Simulation summary

r²SCAN predicts that Ru_i in monoclinic hafnium dioxide (total magnetic moment 1 μB for q = +1 and 0 μB for q = 0) (remark: the host also self-traps holes; such energies were too low in their lab check) has a vertical optical emission energy, defect to valence band, charge 0 before capture of 2.17 eV and an E_opt (vertical), hole photoionization to the valence band from charge +1 of 3.94 eV.